Calculated properties

| Crystal | Case | Method | Remark | E_m (hop into adjacent Zr vacancy) [eV] |
|---|---|---|---|---|
| amorphous ZrB2 with one Zr atom replaced by Ga | site average | RPBE on r2SCAN geometries | not checked against measurements; a learned potential made the glass; only 2 sites gave a value; sites were chosen for an easy hop of the host's atom | 0.33 |
| amorphous ZrB2 with one Zr atom replaced by Pd | site average | PBEsol on r2SCAN geometries | not checked against measurements; a learned potential made the glass; some hops end in hardly any well; sites were chosen for an easy hop of the host's atom | 0.83 |